Relaxed structures from a DFT study of Sn on Mo's site beside an adatom of H in free-standing monolayer 2H-MoS2

They can include metastable forms and reference structures, such as a clean host or a free molecule. Learned potentials proposed many of the starting structures, and made any amorphous part.

A slab (HMo35S72Sn, charge +2, net moment 1 μB), relaxed in r2SCAN+rVV10:
109
Lattice="19.0338 0 0 -9.5169 16.4837 0 0 0 19" pbc="T T F"
S -7.642 15.451 7.209
S 7.644 15.452 7.214
S 9.518 1.843 7.45
S 6.366 1.855 7.449
S 12.669 1.853 7.449
S 6.342 7.321 7.442
S 9.518 7.317 7.435
S 12.693 7.32 7.442
S -4.734 10.047 7.43
S 4.734 10.048 7.43
S 7.919 10.041 7.404
S 11.115 10.042 7.405
S -6.258 12.742 7.366
S 6.259 12.742 7.367
S -3.132 12.802 7.427
S 0 12.812 7.442
S 3.132 12.802 7.427
S 9.519 12.779 7.353
S -4.643 15.558 7.391
S -1.558 15.571 7.441
S 1.559 15.571 7.442
S 4.645 15.559 7.396
S 3.184 1.884 7.474
S 15.853 1.886 7.476
S -1.593 4.624 7.49
S 1.598 4.63 7.486
S 4.77 4.601 7.465
S 7.936 4.588 7.452
S 11.1 4.587 7.453
S 14.266 4.598 7.467
S -3.171 7.332 7.464
S 0.001 7.33 7.482
S 3.172 7.334 7.463
S -1.576 10.063 7.45
S 1.576 10.063 7.45
S 0.007 1.954 7.596
Sn 9.521 16.199 8.586
Mo 9.515 10.973 8.939
Mo -7.845 13.639 8.882
Mo 7.844 13.642 8.884
Mo -6.203 16.471 8.934
Mo 6.209 16.47 8.936
Mo 6.382 0.004 8.996
Mo 9.517 0.008 9.008
Mo 12.652 0.005 8.997
Mo 4.791 2.768 9.019
Mo 7.943 2.758 9.011
Mo 11.093 2.757 9.012
Mo 14.244 2.765 9.021
Mo -3.19 5.523 9.039
Mo 3.192 5.526 9.038
Mo 6.357 5.508 9.015
Mo 9.518 5.502 9.007
Mo 12.679 5.508 9.016
Mo 4.765 8.244 9.007
Mo 7.931 8.24 8.988
Mo 11.105 8.239 8.988
Mo 14.27 8.243 9.008
Mo -1.59 8.253 9.027
Mo 1.591 8.253 9.027
Mo -6.33 10.968 8.967
Mo -3.163 10.982 8.997
Mo 0 10.989 9.01
Mo 3.164 10.983 8.997
Mo 6.331 10.966 8.967
Mo -4.728 13.724 8.961
Mo -1.573 13.736 8.999
Mo 1.574 13.735 8.999
Mo 4.727 13.722 8.962
Mo -1.657 2.873 9.098
Mo 1.659 2.881 9.094
Mo 0.002 5.521 9.06
S 9.52 12.836 10.441
S -7.861 15.561 10.397
S 7.864 15.555 10.395
S 7.941 10.081 10.524
S 11.092 10.082 10.523
S -6.328 12.803 10.509
S -3.167 12.818 10.544
S 3.166 12.817 10.546
S 6.328 12.8 10.51
S -4.709 15.547 10.538
S 4.71 15.546 10.538
S 3.224 1.808 10.558
S 6.371 1.836 10.569
S 9.518 1.838 10.573
S 12.663 1.834 10.572
S 15.812 1.81 10.563
S 4.791 4.595 10.584
S 7.943 4.59 10.571
S 11.093 4.59 10.571
S 14.245 4.593 10.585
S -1.624 4.671 10.637
S 1.629 4.675 10.639
S 6.36 7.342 10.565
S 9.518 7.339 10.553
S 12.675 7.341 10.566
S -3.191 7.359 10.585
S 0.001 7.365 10.596
S 3.193 7.36 10.585
S -4.763 10.079 10.552
S -1.589 10.088 10.573
S 1.589 10.088 10.573
S 4.763 10.079 10.552
S 0 12.822 10.565
S -1.573 15.566 10.564
S 1.573 15.565 10.565
S 0.005 1.971 10.683
H 0.003 2.747 11.791

A slab (HMo35S72Sn, charge +2, net moment 3 μB), relaxed in r2SCAN+rVV10:
109
Lattice="19.0338 0 0 -9.5169 16.4837 0 0 0 19" pbc="T T F"
S -7.654 15.448 7.211
S 7.653 15.448 7.211
S 9.517 12.778 7.347
S 9.517 1.842 7.435
S 6.363 1.853 7.436
S 12.671 1.853 7.436
S 7.935 4.586 7.439
S 11.1 4.585 7.439
S 6.342 7.319 7.429
S 9.517 7.315 7.422
S 12.693 7.319 7.429
S -4.734 10.046 7.418
S 4.734 10.046 7.418
S 7.919 10.04 7.394
S 11.115 10.04 7.394
S -1.576 10.063 7.437
S 1.577 10.063 7.437
S -6.258 12.739 7.355
S 6.259 12.739 7.355
S -3.134 12.802 7.415
S 0 12.812 7.428
S 3.134 12.801 7.415
S -4.649 15.557 7.382
S -1.56 15.57 7.428
S 1.56 15.57 7.428
S 4.65 15.557 7.382
S 3.182 1.88 7.463
S 15.853 1.879 7.463
S -1.596 4.627 7.475
S 1.597 4.627 7.475
S 4.768 4.599 7.452
S 14.266 4.599 7.452
S -3.171 7.332 7.45
S 0 7.331 7.468
S 3.172 7.332 7.45
S 0 1.944 7.6
Sn 9.516 16.191 8.605
Mo 9.517 10.969 8.929
Mo -7.84 13.634 8.877
Mo 7.841 13.634 8.877
Mo -6.206 16.47 8.927
Mo 6.207 16.47 8.927
Mo 6.379 0.003 8.983
Mo 9.517 0.008 8.994
Mo 12.655 0.003 8.983
Mo 4.789 2.767 9.007
Mo 7.942 2.755 8.997
Mo 11.092 2.755 8.997
Mo 14.245 2.767 9.007
Mo -3.19 5.524 9.025
Mo 0 5.521 9.047
Mo 3.191 5.524 9.025
Mo 6.356 5.506 9.002
Mo 9.517 5.5 8.993
Mo 12.679 5.506 9.002
Mo 4.764 8.242 8.995
Mo 7.93 8.237 8.975
Mo 11.104 8.237 8.975
Mo 14.27 8.243 8.995
Mo -1.59 8.253 9.013
Mo 1.591 8.253 9.013
Mo -6.329 10.965 8.956
Mo -3.163 10.981 8.984
Mo 0 10.989 8.996
Mo 3.164 10.981 8.984
Mo 6.33 10.965 8.956
Mo -4.729 13.721 8.951
Mo -1.574 13.735 8.985
Mo 1.574 13.735 8.985
Mo 4.73 13.721 8.951
Mo -1.657 2.878 9.083
Mo 1.658 2.878 9.083
S 9.517 12.831 10.433
S -7.857 15.548 10.399
S 7.857 15.547 10.399
S 3.224 1.807 10.549
S 15.811 1.807 10.549
S 9.517 7.336 10.541
S -4.761 10.076 10.54
S 4.762 10.076 10.54
S 7.941 10.078 10.513
S 11.094 10.078 10.512
S -6.324 12.796 10.503
S -3.166 12.816 10.532
S 3.166 12.816 10.532
S 6.324 12.796 10.503
S -4.709 15.545 10.528
S 4.71 15.545 10.528
S 6.37 1.834 10.556
S 9.517 1.837 10.559
S 12.664 1.834 10.556
S 4.79 4.594 10.572
S 7.942 4.588 10.557
S 11.092 4.588 10.557
S 14.245 4.594 10.572
S -1.626 4.674 10.626
S 1.627 4.674 10.626
S 6.359 7.339 10.553
S 12.676 7.339 10.553
S -3.191 7.359 10.572
S 0 7.366 10.583
S 3.192 7.359 10.572
S -1.588 10.087 10.56
S 1.589 10.087 10.56
S 0 12.822 10.551
S -1.573 15.565 10.55
S 1.573 15.565 10.55
S 0 1.974 10.663
H 0.001 2.722 11.789

A slab (HMo35S72Sn, charge +2, net moment 1 μB), relaxed in r2SCAN+rVV10:
109
Lattice="19.0338 0 0 -9.5169 16.4837 0 0 0 19" pbc="T T F"
S 0.049 2.153 7.654
S 7.678 15.366 7.659
S 15.823 1.855 7.808
S -1.611 4.695 7.829
S 4.645 15.531 7.83
S 6.366 1.83 7.94
S 9.508 1.832 7.912
S 12.651 1.837 7.868
S 4.788 4.582 7.924
S 7.938 4.579 7.925
S 11.092 4.585 7.904
S 14.252 4.607 7.87
S 1.639 4.684 7.861
S 3.19 7.349 7.914
S 6.355 7.321 7.925
S 9.521 7.32 7.926
S 12.683 7.335 7.913
S -3.183 7.362 7.899
S 0.004 7.37 7.897
S 4.747 10.046 7.915
S 7.941 10.046 7.924
S -4.753 10.074 7.938
S -1.591 10.088 7.924
S 1.579 10.077 7.915
S 11.113 10.058 7.942
S 6.279 12.721 7.864
S -0.016 12.816 7.924
S 3.135 12.793 7.897
S -1.582 15.561 7.936
S 1.55 15.558 7.898
S 3.225 1.804 7.954
S -6.312 12.8 7.979
S -3.172 12.82 7.963
S 9.57 12.79 7.956
S -4.717 15.55 7.975
S -7.799 15.499 8.06
Sn 18.805 0.137 8.98
Mo -1.629 2.864 9.336
Mo 6.224 16.458 9.338
Mo 12.664 0 9.431
Mo 14.26 2.753 9.4
Mo 1.647 2.873 9.399
Mo -3.184 5.515 9.432
Mo 0.004 5.524 9.428
Mo 7.853 13.625 9.401
Mo 4.731 13.716 9.428
Mo 6.383 0.002 9.513
Mo 9.523 0.003 9.477
Mo 11.101 2.748 9.455
Mo 4.789 2.762 9.496
Mo 7.947 2.751 9.487
Mo 3.194 5.524 9.469
Mo 6.359 5.499 9.486
Mo 9.523 5.491 9.478
Mo 12.687 5.497 9.455
Mo 4.765 8.237 9.483
Mo 7.934 8.228 9.486
Mo 11.108 8.227 9.488
Mo 14.273 8.235 9.478
Mo -1.588 8.251 9.468
Mo 1.592 8.252 9.471
Mo -3.165 10.979 9.503
Mo 0 10.988 9.484
Mo 3.165 10.979 9.471
Mo 6.33 10.954 9.47
Mo 9.516 10.956 9.498
Mo 12.704 10.958 9.514
Mo -4.734 13.724 9.546
Mo -1.573 13.734 9.502
Mo 1.577 13.731 9.467
Mo 11.167 13.621 9.593
Mo -6.204 16.481 9.589
S 0.029 1.874 10.839
S 7.903 15.526 10.836
S 15.878 1.825 10.898
S 9.54 1.837 11.035
S 12.703 1.836 10.988
S 3.17 1.89 11.04
S -1.593 4.592 10.97
S 1.589 4.627 11.006
S 4.773 4.599 11.044
S 7.947 4.582 11.044
S 11.116 4.571 11.022
S 14.278 4.562 10.988
S -3.17 7.315 11.02
S -0.001 7.327 11.014
S 3.175 7.337 11.038
S 6.351 7.322 11.047
S 9.522 7.31 11.044
S 12.695 7.304 11.036
S 7.918 10.05 11.046
S -1.574 10.06 11.047
S 1.588 10.071 11.038
S 4.749 10.064 11.038
S 0.017 12.815 11.046
S 3.168 12.819 11.015
S 6.302 12.793 11.005
S 9.467 12.793 11.045
S 1.597 15.57 11.02
S 4.74 15.567 10.971
S 6.375 1.851 11.059
S -4.74 10.037 11.059
S 11.099 10.039 11.06
S -6.28 12.726 11.119
S -3.134 12.799 11.076
S -4.638 15.56 11.121
S -1.543 15.569 11.059
S -7.608 15.387 11.345
H -8.773 16.075 11.346

A slab (HMo35S72Sn, net moment 1 μB), relaxed in r2SCAN+rVV10:
109
Lattice="19.0338 0 0 -9.5169 16.4837 0 0 0 19" pbc="T T F"
S -0.057 2.154 7.238
S -7.726 15.363 7.232
S 6.377 1.83 7.43
S 3.221 1.857 7.371
S 4.776 4.608 7.428
S -1.63 4.695 7.424
S 1.61 4.683 7.394
S 3.177 7.362 7.449
S -6.291 12.731 7.426
S -4.677 15.537 7.395
S 9.528 1.827 7.467
S 12.681 1.823 7.492
S 15.836 1.801 7.51
S 7.94 4.58 7.458
S 11.101 4.573 7.479
S 14.257 4.578 7.478
S 6.346 7.33 7.466
S 9.514 7.317 7.477
S 12.686 7.318 7.479
S -3.185 7.352 7.469
S -0.002 7.373 7.45
S 11.103 10.044 7.479
S -4.743 10.05 7.467
S -1.58 10.08 7.467
S 1.586 10.088 7.472
S 4.745 10.069 7.48
S 7.911 10.052 7.491
S -3.144 12.799 7.454
S 0.011 12.817 7.473
S 3.169 12.815 7.502
S 6.315 12.788 7.508
S 9.473 12.764 7.495
S 4.726 15.542 7.51
S -1.558 15.556 7.453
S 1.585 15.56 7.487
S 7.894 15.524 7.669
Sn 0.331 0.199 8.655
Mo 3.267 0 8.906
Mo 1.643 2.848 8.907
Mo 7.935 2.745 9.009
Mo 11.095 2.743 9.038
Mo 4.774 2.759 8.959
Mo 14.257 2.756 9.045
Mo -1.627 2.89 8.967
Mo -3.19 5.531 9.024
Mo 0 5.539 8.988
Mo 3.18 5.527 8.987
Mo 6.346 5.493 9.008
Mo 9.513 5.487 9.029
Mo 12.683 5.493 9.037
Mo 4.753 8.238 9.026
Mo 7.925 8.223 9.036
Mo 11.103 8.223 9.035
Mo 14.274 8.241 9.034
Mo -1.588 8.257 9.024
Mo 1.587 8.256 9.018
Mo 9.513 10.948 9.041
Mo -6.317 10.956 9.023
Mo -3.164 10.98 9.024
Mo -0.001 10.991 9.032
Mo 3.162 10.978 9.046
Mo 11.15 13.61 8.964
Mo -4.739 13.719 8.987
Mo -1.578 13.731 9.019
Mo 1.575 13.73 9.047
Mo -3.153 16.473 8.988
Mo -0.005 16.481 9.028
Mo 6.312 10.955 9.056
Mo 7.88 13.599 9.11
Mo 4.736 13.715 9.079
Mo 3.146 16.476 9.06
Mo 6.214 16.454 9.117
S -0.032 1.937 10.448
S -7.923 15.509 10.442
S 3.172 1.829 10.47
S 6.331 1.83 10.54
S 1.601 4.598 10.528
S 4.753 4.569 10.541
S -4.759 15.571 10.526
S 9.499 1.831 10.583
S 12.672 1.841 10.605
S 15.878 1.871 10.579
S -1.587 4.648 10.565
S 7.92 4.569 10.572
S 11.093 4.577 10.591
S 14.268 4.592 10.594
S -3.173 7.344 10.59
S 0.004 7.338 10.57
S 3.167 7.322 10.573
S 6.335 7.305 10.581
S 9.513 7.31 10.591
S 12.688 7.32 10.594
S 4.733 10.039 10.605
S 7.923 10.038 10.6
S 11.118 10.048 10.588
S -4.744 10.066 10.591
S -1.586 10.076 10.588
S 1.574 10.066 10.593
S -6.312 12.795 10.56
S -3.172 12.822 10.567
S -0.014 12.817 10.594
S 3.14 12.797 10.615
S 9.564 12.768 10.582
S -1.599 15.567 10.572
S 1.551 15.564 10.603
S 6.291 12.736 10.653
S 4.666 15.543 10.659
S 7.834 15.479 10.702
H 7.11 15.075 11.768

A slab (HMo35S72Sn, net moment 1 μB), relaxed in r2SCAN+rVV10:
109
Lattice="19.0338 0 0 -9.5169 16.4837 0 0 0 19" pbc="T T F"
S 0.083 2.135 7.662
S 7.671 15.339 7.668
S 15.81 1.863 7.813
S -1.601 4.669 7.848
S 4.654 15.534 7.844
S 9.508 1.83 7.925
S 12.651 1.832 7.88
S 4.782 4.589 7.945
S 7.936 4.58 7.94
S 11.094 4.588 7.916
S 14.257 4.611 7.883
S 1.641 4.674 7.887
S 6.352 7.326 7.944
S 9.521 7.328 7.942
S 12.686 7.34 7.927
S -3.176 7.358 7.911
S 0.005 7.362 7.914
S 3.185 7.35 7.931
S 4.742 10.047 7.932
S -4.751 10.079 7.95
S -1.59 10.086 7.936
S 1.577 10.075 7.93
S 7.942 10.058 7.944
S 6.267 12.719 7.883
S -0.015 12.812 7.935
S 3.132 12.793 7.91
S -1.581 15.556 7.943
S 1.55 15.553 7.907
S 3.242 1.807 7.969
S 6.368 1.824 7.956
S 11.113 10.072 7.959
S -6.311 12.813 7.989
S -3.172 12.822 7.972
S 9.567 12.814 7.982
S -4.728 15.555 7.985
S -7.865 15.548 8.135
Sn 18.698 0.189 9.033
Mo 15.751 0.001 9.347
Mo 17.399 2.824 9.347
Mo 14.257 2.755 9.408
Mo 1.669 2.851 9.421
Mo -3.174 5.515 9.443
Mo 0.005 5.519 9.445
Mo 7.832 13.627 9.422
Mo 4.722 13.715 9.443
Mo 3.142 16.474 9.44
Mo 11.102 2.749 9.464
Mo 4.792 2.763 9.509
Mo 7.948 2.75 9.498
Mo 3.187 5.534 9.488
Mo 6.36 5.502 9.5
Mo 9.524 5.494 9.49
Mo 12.688 5.498 9.465
Mo -4.754 8.238 9.488
Mo 4.759 8.24 9.499
Mo 7.935 8.236 9.501
Mo 11.109 8.236 9.501
Mo -1.586 8.25 9.48
Mo 1.589 8.252 9.487
Mo -6.324 10.968 9.526
Mo -3.162 10.981 9.512
Mo -0.001 10.987 9.495
Mo 3.16 10.98 9.486
Mo 6.321 10.955 9.487
Mo 9.518 10.971 9.514
Mo -1.571 13.732 9.511
Mo 1.574 13.73 9.478
Mo -3.129 16.472 9.521
Mo 0.006 16.48 9.485
Mo 3.307 0.02 9.597
Mo -7.848 13.641 9.606
Mo -4.731 13.727 9.555
S 15.865 1.83 10.914
S 0.046 1.852 10.875
S 7.872 15.496 10.88
S 9.541 1.833 11.04
S 12.703 1.831 10.993
S -1.59 4.567 10.976
S 1.589 4.618 11.02
S 11.118 4.572 11.03
S 14.283 4.564 10.993
S -3.165 7.311 11.03
S -0.003 7.322 11.027
S 12.699 7.308 11.043
S 3.162 12.821 11.028
S 6.286 12.79 11.023
S 1.596 15.567 11.029
S 4.745 15.575 10.977
S 6.378 1.842 11.064
S 3.188 1.899 11.054
S 4.771 4.604 11.054
S 7.947 4.582 11.053
S 3.17 7.342 11.056
S 6.35 7.326 11.059
S 9.524 7.316 11.054
S -4.736 10.04 11.067
S -1.574 10.06 11.056
S 1.583 10.072 11.051
S 4.742 10.065 11.054
S 7.92 10.06 11.059
S 11.103 10.051 11.07
S -6.272 12.737 11.134
S -3.133 12.801 11.084
S 0.015 12.814 11.055
S 9.466 12.817 11.052
S -4.644 15.563 11.129
S -1.541 15.564 11.068
S -7.624 15.42 11.338
H -8.817 16.063 11.269

A slab (HMo35S72Sn, charge +1, net moment 2 μB), relaxed in r2SCAN+rVV10:
109
Lattice="19.0338 0 0 -9.5169 16.4837 0 0 0 19" pbc="T T F"
S -0.066 2.139 7.211
S -7.696 15.355 7.21
S 6.382 1.834 7.414
S 3.23 1.864 7.35
S 4.78 4.609 7.414
S 7.941 4.584 7.444
S -1.633 4.684 7.412
S 1.61 4.67 7.382
S -0.002 7.366 7.438
S 3.179 7.357 7.438
S -6.276 12.726 7.412
S -3.138 12.797 7.438
S -4.667 15.541 7.382
S -1.555 15.557 7.438
S 9.526 1.83 7.454
S 12.672 1.826 7.48
S 15.821 1.805 7.497
S 11.097 4.576 7.465
S 14.25 4.581 7.464
S -3.187 7.347 7.455
S 6.348 7.333 7.454
S 9.512 7.321 7.465
S 12.681 7.32 7.464
S -4.747 10.048 7.455
S 11.093 10.049 7.464
S -1.58 10.076 7.454
S 1.589 10.085 7.461
S 4.751 10.071 7.474
S 7.918 10.06 7.48
S 0.012 12.815 7.461
S 3.167 12.817 7.494
S 6.308 12.794 7.504
S 9.474 12.797 7.497
S 4.718 15.548 7.504
S 1.581 15.561 7.474
S 7.87 15.532 7.663
Sn 0.344 0.197 8.624
Mo 3.271 0.008 8.889
Mo 1.644 2.828 8.889
Mo 4.78 2.759 8.946
Mo 9.51 0 9.016
Mo 7.935 2.749 8.996
Mo 11.09 2.747 9.026
Mo 14.247 2.761 9.034
Mo -1.635 2.875 8.952
Mo -0.001 5.527 8.974
Mo 3.181 5.518 8.974
Mo 6.349 5.496 8.996
Mo 9.511 5.49 9.017
Mo 12.677 5.497 9.024
Mo 15.84 5.524 9.011
Mo 4.756 8.235 9.016
Mo 7.925 8.229 9.026
Mo 11.1 8.228 9.024
Mo 14.27 8.238 9.022
Mo -1.589 8.252 9.011
Mo 1.587 8.25 9.006
Mo -3.164 10.98 9.011
Mo -0.001 10.988 9.02
Mo 3.163 10.978 9.037
Mo 9.515 10.956 9.034
Mo 12.705 10.954 9.011
Mo -7.844 13.629 8.952
Mo -4.73 13.718 8.973
Mo -1.577 13.732 9.006
Mo 1.573 13.732 9.037
Mo -3.147 16.478 8.974
Mo 6.325 10.958 9.051
Mo 7.845 13.615 9.116
Mo 4.731 13.719 9.075
Mo 3.137 16.48 9.051
Mo 6.198 16.468 9.116
S -0.041 1.903 10.431
S -7.888 15.495 10.431
S 3.176 1.832 10.459
S 6.335 1.833 10.529
S 1.598 4.58 10.511
S 4.756 4.568 10.529
S -6.296 12.789 10.55
S -4.75 15.576 10.51
S 9.496 1.834 10.573
S 12.662 1.847 10.596
S 15.863 1.883 10.573
S -1.588 4.636 10.55
S 7.92 4.572 10.562
S 11.089 4.58 10.58
S 14.262 4.596 10.583
S -3.174 7.339 10.577
S 0.004 7.329 10.556
S 3.168 7.315 10.561
S 6.337 7.306 10.573
S 9.512 7.312 10.58
S 12.684 7.322 10.584
S 4.736 10.036 10.595
S 7.931 10.041 10.596
S -4.747 10.063 10.577
S -1.587 10.072 10.575
S 1.574 10.061 10.582
S 11.112 10.051 10.583
S -3.167 12.821 10.556
S -0.016 12.815 10.582
S 3.133 12.797 10.608
S 9.563 12.795 10.573
S -1.597 15.568 10.561
S 1.544 15.566 10.595
S 6.276 12.734 10.655
S 7.804 15.494 10.711
S 4.65 15.55 10.655
H 7.101 15.088 11.79

A slab (HMo35S72Sn, charge +1, net moment 2 μB), relaxed in r2SCAN+rVV10:
109
Lattice="19.0338 0 0 -9.5169 16.4837 0 0 0 19" pbc="T T F"
S 0.074 2.157 7.639
S 7.685 15.34 7.64
S 15.8 1.866 7.791
S -1.609 4.674 7.83
S 4.664 15.539 7.83
S 6.358 1.826 7.943
S 9.504 1.83 7.911
S 12.647 1.834 7.864
S 4.783 4.577 7.929
S 7.934 4.577 7.926
S 11.09 4.586 7.9
S 14.251 4.612 7.864
S 1.637 4.685 7.87
S 3.189 7.347 7.917
S 6.353 7.321 7.928
S 9.519 7.323 7.926
S 12.683 7.337 7.911
S -3.18 7.36 7.893
S 0.004 7.367 7.895
S 4.748 10.047 7.917
S -4.752 10.075 7.935
S -1.589 10.087 7.921
S 1.58 10.076 7.914
S 7.944 10.051 7.929
S 11.114 10.064 7.943
S 6.278 12.722 7.87
S -0.014 12.815 7.921
S 3.138 12.796 7.895
S -1.585 15.56 7.935
S 1.553 15.556 7.893
S 3.215 1.794 7.967
S -6.313 12.804 7.982
S -3.172 12.82 7.961
S 9.57 12.801 7.967
S -4.728 15.548 7.982
S -7.862 15.528 8.138
Sn 18.685 0.201 9.009
Mo 15.765 0.01 9.329
Mo 17.39 2.825 9.329
Mo 11.098 2.749 9.45
Mo 14.253 2.76 9.392
Mo 1.637 2.873 9.406
Mo -3.181 5.517 9.425
Mo 0.001 5.525 9.428
Mo 12.684 5.497 9.45
Mo 7.847 13.629 9.407
Mo 4.732 13.719 9.428
Mo 3.148 16.479 9.425
Mo 9.524 0 9.473
Mo 7.943 2.748 9.487
Mo 4.784 2.758 9.502
Mo 3.194 5.524 9.473
Mo 6.356 5.497 9.487
Mo 9.522 5.491 9.476
Mo -4.756 8.235 9.473
Mo -1.587 8.25 9.463
Mo 4.764 8.238 9.484
Mo 7.934 8.229 9.487
Mo 11.108 8.23 9.487
Mo 1.589 8.251 9.471
Mo -6.325 10.958 9.514
Mo -3.162 10.978 9.499
Mo 0.002 10.987 9.48
Mo 3.165 10.981 9.471
Mo 6.329 10.954 9.473
Mo 9.52 10.96 9.501
Mo -4.73 13.72 9.549
Mo -1.572 13.732 9.499
Mo 1.578 13.732 9.463
Mo -3.136 16.481 9.514
Mo -7.853 13.624 9.604
Mo -6.209 16.47 9.604
S 15.859 1.832 10.9
S 0.037 1.889 10.866
S 7.899 15.506 10.866
S 9.54 1.834 11.029
S 12.702 1.834 10.979
S 3.162 1.886 11.045
S -1.599 4.572 10.958
S 1.584 4.633 11.006
S 4.771 4.597 11.047
S 7.946 4.58 11.041
S 11.116 4.571 11.017
S 14.279 4.566 10.979
S -3.167 7.311 11.015
S -0.005 7.326 11.012
S 3.173 7.339 11.038
S 6.349 7.322 11.047
S 9.523 7.311 11.041
S 12.697 7.304 11.029
S -1.572 10.059 11.042
S 1.587 10.072 11.035
S 4.747 10.065 11.038
S 7.921 10.052 11.047
S 0.019 12.815 11.042
S 3.169 12.824 11.013
S 6.296 12.794 11.006
S 9.463 12.8 11.045
S 1.601 15.57 11.015
S 4.757 15.581 10.958
S 6.373 1.847 11.06
S -4.735 10.033 11.055
S 11.103 10.04 11.06
S -6.27 12.719 11.127
S -3.128 12.794 11.074
S -4.634 15.553 11.127
S -1.54 15.567 11.055
H -8.778 16.059 11.277
S -7.608 15.381 11.361

A slab (HMo35S72Sn, charge +1), relaxed in r2SCAN+rVV10:
109
Lattice="19.0338 0 0 -9.5169 16.4837 0 0 0 19" pbc="T T F"
S -0.085 2.175 7.198
S -7.675 15.321 7.198
S 6.388 1.831 7.444
S 3.24 1.87 7.352
S 4.781 4.616 7.443
S -1.639 4.7 7.437
S 1.61 4.683 7.401
S -6.265 12.713 7.437
S -4.655 15.535 7.401
S 9.527 1.829 7.493
S 12.673 1.827 7.523
S 15.813 1.794 7.533
S 7.943 4.585 7.482
S 11.098 4.576 7.507
S 14.25 4.585 7.504
S 6.349 7.335 7.493
S 9.512 7.321 7.507
S 12.683 7.321 7.508
S -3.186 7.354 7.496
S -0.002 7.374 7.475
S 3.18 7.364 7.475
S -4.741 10.046 7.496
S 11.097 10.047 7.504
S -1.574 10.079 7.495
S 1.591 10.088 7.503
S 4.751 10.073 7.516
S 7.919 10.06 7.522
S -3.131 12.794 7.475
S 0.016 12.816 7.503
S 3.171 12.819 7.538
S 6.303 12.794 7.536
S 9.461 12.795 7.533
S 4.715 15.544 7.536
S -1.549 15.555 7.475
S 1.583 15.56 7.516
S 7.853 15.522 7.67
Sn 0.344 0.198 8.527
Mo 3.267 0.012 8.885
Mo 1.645 2.822 8.885
Mo 7.933 2.748 9.032
Mo 4.778 2.758 8.965
Mo -1.638 2.885 8.973
Mo -3.191 5.53 9.049
Mo -0.003 5.528 9.001
Mo 3.179 5.519 9.004
Mo 6.347 5.495 9.032
Mo 1.589 8.252 9.046
Mo -6.323 10.954 9.049
Mo -7.836 13.621 8.973
Mo -4.73 13.715 9.001
Mo -1.576 13.732 9.046
Mo -3.147 16.475 9.004
Mo 9.512 0 9.056
Mo 11.089 2.747 9.067
Mo 14.253 2.763 9.071
Mo 9.511 5.49 9.058
Mo 12.678 5.497 9.066
Mo 4.757 8.236 9.056
Mo 7.924 8.228 9.067
Mo 11.101 8.229 9.066
Mo 14.273 8.24 9.064
Mo -1.587 8.256 9.052
Mo -3.16 10.98 9.052
Mo 0.002 10.99 9.064
Mo 3.164 10.978 9.08
Mo 6.323 10.964 9.091
Mo 9.52 10.96 9.071
Mo 7.837 13.608 9.149
Mo 1.574 13.734 9.08
Mo 4.739 13.724 9.115
Mo 3.141 16.476 9.092
Mo 6.188 16.465 9.149
S -0.056 1.857 10.396
S -7.936 15.506 10.396
S 3.164 1.826 10.463
S 1.593 4.56 10.528
S -4.77 15.582 10.528
S 6.326 1.831 10.557
S 9.493 1.835 10.612
S 12.667 1.848 10.633
S 15.87 1.876 10.602
S -1.583 4.634 10.582
S 4.75 4.562 10.557
S 7.916 4.57 10.599
S 11.089 4.579 10.621
S 14.266 4.598 10.621
S -3.171 7.341 10.618
S 0.006 7.325 10.592
S 3.167 7.31 10.598
S 6.336 7.302 10.612
S 9.511 7.312 10.621
S 12.686 7.323 10.625
S 4.738 10.037 10.637
S 7.935 10.045 10.633
S -4.744 10.066 10.618
S -1.583 10.074 10.619
S 1.576 10.06 10.625
S 11.116 10.054 10.621
S -6.295 12.794 10.582
S -3.17 12.825 10.592
S -0.016 12.817 10.625
S 3.139 12.801 10.649
S 9.56 12.804 10.602
S -1.602 15.57 10.598
S 1.546 15.567 10.637
S 6.28 12.74 10.699
S 7.822 15.504 10.732
S 4.657 15.551 10.7
H 7.105 15.09 11.802
